{"compound": "Ba2BiS5Tl", "space_group": "Cmc2_1", "method": "r²SCAN+rVV10 shifted to the HSE06 gap", "a-axis refractive index at 589 nm": 3.16, "nb(589 nm)": 2.78, "refractive index along the c axis at 589 nm": 3.12}
{"compound": "MnNb2W", "space_group": "P4/mmm", "method": "DFT (r2SCAN)", "manganese electric field gradient (Vzz) [×10²¹ V/m²]": -1.95, "electric field gradient asymmetry η at the manganese nucleus": 0.00, "unsigned quadrupole coupling constant (QCC) of Mn [MHz]": 15.5, "Mn NQR frequency ν_NQR (highest line) [MHz]": 4.66}
{"compound": "As3Cd2PSi2", "space_group": "C2", "method": "DFT (r2SCAN)", "electron occupation of the 4d subshell per cadmium atom": 10, "mean energy of the filled cadmium 4d states measured from the valence band edge [eV]": -8.48, "electron occupation of the 3p subshell per silicon atom": 2.4, "electron occupation of the 4s subshell per arsenic atom": 1.6, "mean energy of the filled arsenic 4s states measured from the valence band edge [eV]": -10.83, "electron occupation of the 4p subshell per arsenic atom": 4.0}
{"compound": "CuTi4Zr", "space_group": "P4/mmm", "method": "DFT (r2SCAN)", "remark": "metallic, and in good metals electrons carry most of the heat", "bulk-to-shear modulus ratio": 2.45, "P-wave velocity VP [km/s]": 5.66, "shear wave velocity [km/s]": 2.91, "average sound velocity [km/s]": 3.25, "θ_Debye [K]": 375, "amorphous limit of the lattice thermal conductivity [W m⁻¹ K⁻¹]": 0.96}
{"compound": "Br6FrI", "space_group": "C2/m", "method": "r²SCAN+rVV10", "V/N [Å³/atom]": 39.4}
{"compound": "B6Ti2Zr", "space_group": "P6/mmm", "method": "DFT (r2SCAN)", "ε2^inter(0.5 eV)": 34, "ε2^inter(0.75 eV)": 38, "ε2^inter(1 eV)": 37, "ε2^inter(1.25 eV)": 34, "ε2^inter(1.5 eV)": 29, "ε2^inter(2 eV)": 23}
{"compound": "Ni7Sn3", "space_group": "C2/m", "method": "DFT (r2SCAN)", "Ni–Sn nearest-neighbor distance [Å]": 2.54, "first-neighbor distance r(Ni–Ni) [Å]": 2.58}
{"compound": "LiMg2Ag", "space_group": "Fm-3m", "method": "DFT (r2SCAN)", "spectral reflectance R(λ) at 450 nm [%]": 60, "spectral reflectance R(λ) at 550 nm [%]": 15, "spectral reflectance R(λ) at 633 nm [%]": 86, "spectral reflectance R(λ) at 650 nm [%]": 88}